When the tetragonal ordered InAs0.2Sb0.8(100) surface (I-4m2, #119) (7.0 Å thick) is calculated with PBE, the electron affinity χ is 4.3 eV.
We ran PET-MAD-S 1.6 (machine-learned potential) on a neutral Cu vacancy in Au6Cu (R-3m) (28-atom cell, Cu-rich) and found that its formation energy E_f is 0.6 eV.
When the trigonal CaAl2PbSi(11-20) surface (P3m1, #156) (6.5 Å thick) is calculated with PBEsol, the IP is 4.0 eV.
We ran PBE on monoclinic In4Al2As3Sb3 (Cm, #8) and found that its ΔE_f is -0.2 eV atom⁻¹.
When a (010)-oriented surface of monoclinic aluminum tantalate (AlTaO4) (C2/c, #15) (15.0 Å thick) is calculated with HSE06@PBE, the calculated E_g (direct) is 5.108 eV.
When triclinic GaAl6SiAs8 (P1, #1) (close dopant pair) is calculated with GFN1-xTB (tight binding), the E_int of the pair (< 0 for attraction) is -0.751 eV.
When SnSi2 (I4/mmm) is calculated with PBE, the density of states within about 0.2 eV of the Fermi energy is 0.477 states/eV per atom.
When the neutral point defect Te_Cr in a sheet of GeCrTe3 (30-site supercell, all Δμ = 0 relative to the elemental phases) is calculated with PBEsol, the formation energy E_f is 1.1 eV.
We ran PBEsol on monoclinic ordered Pt2Ge0.5Si0.5 (C2/m, #12) and found that its ΔE_f is -0.6 eV atom⁻¹.
We ran HSE06 on the (110) surface of ScInN2 (P4/mmm) (9.1 Å film) and found that its electron affinity χ is 3.3 eV.
We ran PBEsol on Zn substituting for Mn in AuMnSn (F-43m) (12.5% Zn) and found that its length of lattice vector a is 6.266 Å, its mean dopant-site bond length (CN = 4) is 2.705 Å and its volume change per atom is 0.186 %.
We ran PBEsol on the R-niobium pentoxide(100) surface (C2/m, #12) (19.3 Å thick) and found that its mean distance to the closest neighbouring atom is 1.864 Å, its film thickness (nucleus to nucleus) is 17.41 Å and its shortest interatomic distance is 1.790 Å.
When a 2D slab of monoclinic lithium tellurite (Li2TeO3) (C2/c, #15) (2 ML) is calculated with GLLB-SC, the calculated E_g (direct) is 5.614 eV.
We ran r2SCAN on the tetragonal ordered MgS0.5Se0.5(110) surface (P4/mmm, #123) (8.0 Å thick) and found that its mean distance to the closest neighbouring atom is 2.599 Å, its film thickness (nucleus to nucleus) is 5.706 Å and its shortest interatomic distance is 2.487 Å.
When Ru3Co (Imm2) is calculated with PBEsol, the length of lattice vector a is 2.662 Å, the cell parameter along the b axis is 8.316 Å, the cell parameter along the c axis is 4.546 Å, the mass density is 11.95 g/cm^3, the mean distance to the closest neighbouring atom is 2.561 Å and the shortest interatomic distance is 2.558 Å.
When monoclinic ordered GaP0.5As0.5 (Cm, #8) is calculated with PBEsol, the mean Ga–neighbor distance (4 nearest neighbors) is 2.402 Å.
When the (10-11) surface of ilmenite-type NaNbO3 (R-3) (13.3 Å film) is calculated with PBEsol, the surface energy per unit area is 0.7 J/m2.
We ran PBE on the (100) surface of IrCu2Al3 (Cmmm) (4.2 Å film) and found that its density of states within about 0.2 eV of the Fermi energy is 0.372 states/eV per atom.
When the tetragonal PtAl(110) surface (P4/mmm, #123) (18.1 Å thick) is calculated with PBEsol, the density of states within about 0.2 eV of the Fermi energy is 0.329 states/eV per atom.
When a 2D slab of tetragonal Bi2Pd (I4/mmm, #139) (layer count 1) is calculated with PBE+D3(BJ), the vacuum work function is 3.6 eV.
We ran PBE on the point defect Te_Sb (site 1 of 2) in monoclinic In3As2Sb (Pm, #6) (1 in every 4 substituted) (remark: doubtful) and found that its substitutional energy is -0.2 eV.
We ran r²SCAN+rVV10 on trigonal RuIrBr6 (P-31m, #162) and found that its density of states within about 0.4 eV of the Fermi energy is 0.321 states/eV per atom.
When HfTiNbN3 (Imm2) is calculated with vdW-DF, the density of states within about 0.2 eV of the Fermi energy is 0.371 states/eV per atom.
When the (110) surface of chalcopyrite CdGeP2 (I-42d) (8.1 Å film) is calculated with PBE (remark: doubtful: it includes the strain energy of another functional's geometry), the surface energy per unit area is 0.6 J/m2.